SiCl4 adsorbed on fluorinated MgO(111), with 13.1 bridging F per nm², 1.09 intact molecules per nm² / r²SCAN+rVV10 / min. nonbonded d(Cl···Mg), Cl in adsorbate, Mg in surface 3.84 angstrom / largest adsorption-induced change in Si-Cl bond length 0.001 angstrom